Q: What does r²SCAN+rVV10 give for the band of the bend of OH bonded to Si (mixed with the Si-O stretch of OH bonded to Si; one mode per cell) at the reacting site before the step O-HfBr3* + H2S → O-HfBr2(SH)* + HBr (earlier: HfBr4 binds at O-H and loses Br as HBr) on α-cristobalite SiO2(101) slab bearing 4.9 single silanols (≡Si-OH) per square nanometer of surface (1.6 nm² cell) (remark: not checked against measurements)?
A: The per-cell infrared absorption intensity for light polarized normal to the surface is 39 km/mol.